We ran GGA-PBEsol on a (001) slab of MgIn8 (ca. 10 Å thick, outermost indium exchanged for cadmium) and found that its work function is 4.20 eV.

When the (11-20) surface of Ru2CoNi [P-6m2] (3.9 Å film) is calculated with GGA-PBEsol, the work function is 4.52 eV.

When the ZrTi2V2N5 (001) surface [I4/mmm] (thickness t = 10.6 Å) is calculated with HSE, the work function is 3.04 eV.

We ran GGA-PBEsol on the RhSb (001) surface [Pnma] (thickness t = 15.8 Å) and found that its work function is 4.63 eV.

We ran HSE on the Ru2Si (100) surface [C2/m] (thickness t = 19.4 Å) and found that its work function is 4.09 eV.

We ran r²SCAN on a (110) film of Ti2NbRu3 (about 9 Å thick ({110} on the underlying cubic axes)) and found that its work function is 4.55 eV.

We ran r²SCAN on the (100) surface of RbCrI3 [C2/m] (6.8 Å film) (remark: doubtful: the cell's symmetry or starting geometry may have kept it from a lower structure) and found that its work function is 3.79 eV.

When the (111) surface of L12 CrPt3 [Pm-3m] (6.7 Å film) is calculated with GGA-PBEsol, the work function is 5.44 eV.

When the (010) surface of Ba2ZnAl2 [Immm] (6.8 Å film) is calculated with HSE, the work function is 2.61 eV.

When the CaZrIr2Al (100) surface [I-4m2] (thickness t = 6.3 Å) is calculated with r²SCAN, the work function is 3.70 eV.

When the Co3CuAl2 (11-20) surface [P3m1] (thickness t = 5.2 Å) is calculated with GGA-PBEsol, the work function is 4.31 eV.

We ran N12 on the (100) surface of Ag2Zn8Ga [C2/m] (13.4 Å film) and found that its work function is 3.84 eV.